Computed values

Formula & Symmetry & Case & Method & Remark & Energy of substitution [eV] \\
\hline
inverse Heusler Mn2CoGe & F-43m & Sb substituting for Ge, 1 in 8 & MS1 & doubtful: it includes the strain energy of another functional's geometry & 1.21 \\